DFT-LDA run on PdN2F14 in I4/m, +3% biaxial strain in the (001) plane finished: computed electronic band gap = 2.2 eV
GW (G0W0@PBEsol) run on InGaP2 in P3m1 finished: computed electronic band gap = 1.4 eV; vs measured: InGaP2 (phase not stated): band gap = 1.8 eV